{"compound": "Si-Si cleavage by HF₂⁻(aq) in silicon modeled as the SiH₃-SiH₃ cluster", "system": "4 additional explicit H₂O, etchant at 1 mol L⁻¹, alternative pathway (associative) rather than the lowest found", "method": "r2SCAN-D4/SMD//B3LYP-D4", "remark": "this method missed its lab check", "ΔG‡(25 °C, largest rise from reactants or any earlier minimum) [kJ/mol]": 91.3}
{"compound": "aqueous-phase hydrolysis of the In-O linkage by water in the InCl₂(H₂O)-OIn(OH)₂(H₂O) cluster representing In₂O₃", "system": "pure-water hydrolysis, 3 explicit water molecules added", "method": "r2SCAN-D4/SMD//B3LYP-D4", "remark": "this method missed its lab check; the metal has fewer neighbors than in many solids, so may react far more easily than its film; the metal may hold too few waters; ωB97M-V's barriers on metals are below measured ones; forms with a further bridge, which can be much lower, were left out", "ΔG‡(25 °C, largest rise from reactants or any earlier minimum) [kJ/mol]": 35.9, "log10 of the Eyring rate constant per bond (s⁻¹) in pure water at 25 °C": 6.5}
{"compound": "H₃PO₄-promoted aqueous hydrolysis of SiH₃-H at the Si-H bond", "system": "adduct-free direct pathway, 1 M etchant, 3 added explicit waters", "method": "PBE0-D3(BJ)/SMD//B3LYP-D4", "remark": "this method missed its lab check", "ΔG‡(25 °C, largest rise from reactants or any earlier minimum) [kJ/mol]": 116.7, "common logarithm of the transition-state theory (TST) rate per bond per second in 1 molar etchant at 25 °C": -7.7}
{"compound": "aqueous cleavage of the Si-O bond of Si(OH)₂-O in the ring Si(OH)₂O(SiH₂O)₃ (a cluster model of SiO₂) by HF", "system": "3 additional explicit H₂O, etchant at 1 mol L⁻¹, alternative pathway (associative) rather than the lowest found", "method": "ωB97M-V/SMD//B3LYP-D4", "remark": "this method missed its lab check", "ΔG‡(25 °C, largest rise from reactants or any earlier minimum) [kJ/mol]": 55.4}
{"compound": "ethylenediamine-assisted hydrolysis of the Si–C bond in the low-k organosilicate cluster model Si(OH)₂F–CH₃ in aqueous solution", "system": "extra explicit waters: 3, etchant: 1 M, mechanism: associative", "method": "PBE0-D3(BJ)/SMD//B3LYP-D4", "remark": "this method missed its lab check", "ΔG‡(25 °C, largest rise from reactants or any earlier minimum) [kJ/mol]": 134.3, "common logarithm of the transition-state theory (TST) rate per bond per second in 1 molar etchant at 25 °C": -10.7}
{"compound": "Ge-H bond oxidation of GeH₃-H by H₂O₂/NH₃ in water", "system": "concerted oxidation pathway, 3 extra explicit waters, 1 mol L⁻¹ pre-associated etchant", "method": "r2SCAN-D4/SMD//B3LYP-D4", "remark": "this method missed its lab check; B3LYP-D4 and ωB97M-V disagree, so the saddle may be misplaced; ωB97M-V's barriers for Ge and SiGe are far above those from measured etch rates", "ΔG‡(25 °C, largest rise from reactants or any earlier minimum) [kJ/mol]": 97.8, "log10 of the pseudo-first-order Eyring rate constant per bond in s⁻¹ at 25 °C and 1 mol/L preassociated etchant": -4.3}
{"compound": "the aqueous cleavage of the Si-O bond of Si(OH)3-OAl(OH)3⁻ (a cluster model of a silicate of Al) by acid hydrolysis with H3O⁺", "system": "3 further explicit waters, etchant at 1 mol/L, an alternative to the lowest path found, associative path", "method": "PBE0-D3(BJ)/SMD//B3LYP-D4", "remark": "this method missed its lab check; the metal has fewer neighbors than in many solids, so may react far more easily than its film; the metal may hold too few waters; forms with a further bridge, which can be much lower, were left out", "ΔG‡(25 °C, largest rise from reactants or any earlier minimum) [kJ/mol]": 85.8}
{"compound": "the aqueous cleavage of the Si-N bond of Si(OH)2F-NHSiH3 (a cluster model of silicon nitride) by H2PO4⁻", "system": "3 further explicit waters, etchant at 1 mol/L, associative path", "method": "ωB97M-V/SMD//B3LYP-D4", "remark": "this method missed its lab check; ωB97M-V's Si-N barriers are far below those from measured etch rates", "ΔG‡(25 °C, largest rise from reactants or any earlier minimum) [kJ/mol]": 39.0, "common logarithm of the transition-state theory (TST) rate per bond per second in 1 molar etchant at 25 °C": 6.0, "log10 of the dilute-limit bimolecular TST rate constant per bond in M⁻¹ s⁻¹ at 25 °C": 6.0}